Simulation summary

We ran r²SCAN+rVV10 on Y4AlN3 in P63/mmc and found that its Wad on Cu(001) (r²SCAN+rVV10) is 3.36 J m⁻² and its adhesion-to-cohesion ratio for contact with copper (001) at the r²SCAN-rVV10 level is 0.82. We ran r²SCAN+rVV10 on the R-3m LaSb5O12(10-14)/F-43m InP(110) interface and found that its work of separation (WoS) is 0.978 J m⁻², its d_min (film–substrate) is 1.63 Å and its interfacial dipole energy is -0.219 eV. We ran DFT-r2SCAN on CuAl3P2Se2 in P-4m2 and found that its D_calc is 3.60 g cm⁻³, its energy relative to the most stable decomposition products is 6 meV/atom and its atomisation energy per atom is 4.06 eV atom⁻¹. When Fm-3m CdF2(110) on Pm-3m Sr3BiN(110) is calculated with r²SCAN+rVV10 with HSE06 band edges, the valence-band offset (CdF2 minus Sr3BiN) is -5.30 eV and the conduction-band offset (CdF2 minus Sr3BiN) is -0.797 eV. We ran r²SCAN+rVV10 on Pm-3m ScAl3(110) on Cmcm NaAlF4(010) (remark: this method failed a lab check: work of separation) and found that its work of separation (WoS) is 0.405 J m⁻². When I4/mmm ZrH2(101) on I-42d AgAlTe2(110) is calculated with r²SCAN+rVV10 with HSE06 band edges (remark: this method failed a lab check: a barrier's change between two metals on one substrate), the Ec − EF at the interface is 0.753 eV and the EF − Ev at the interface is 1.21 eV. When Eu/Si(110) is calculated with r²SCAN with HSE06 band edges, the Ec − EF at the interface is 0.583 eV and the EF − Ev at the interface is 0.536 eV. When the AlAsSb (Sb fraction 0.75)–GaSb heterointerface on a (110) AlAs0.1875Sb0.8125 substrate is calculated with HSE06 with spin–orbit coupling, the conduction-band offset (GaSb minus AlAs0.25Sb0.75) is -0.230 eV, the valence-band offset (AlAs0.25Sb0.75 minus GaSb) is -0.611 eV, the calculated band gap of AlAs0.25Sb0.75 is 1.48 eV and the calculated band gap of GaSb is 0.638 eV. When the MoSTe/PtSeTe vdW heterojunction is calculated with r²SCAN+rVV10 with HSE06 band edges (remark: this method failed a lab check: barrier for holes), the valence-band offset (PtSeTe minus MoSTe) is 0.00505 eV. We ran r²SCAN+rVV10 with HSE06 band edges on F-43m ZnSe(100) on Fm-3m SrO(100) and found that its valence-band offset (ZnSe minus SrO) is 1.53 eV and its conduction-band offset (ZnSe minus SrO) is -0.906 eV. When Fm-3m Pt(111) on top of R-3c LaAlO3(0001) is calculated with r²SCAN+rVV10 with HSE06 band edges (remark: this method failed a lab check: a barrier's change between two metals on one substrate), the Ec − EF at the interface is 2.34 eV and the EF − Ev at the interface is 2.90 eV. When the Fm-3m HfB12(100)/Cmcm ScSi(111) interface is calculated with r²SCAN+rVV10, the work of separation (WoS) is 2.95 J m⁻², the d_min (film–substrate) is 1.99 Å and the contact potential difference is 0.697 eV.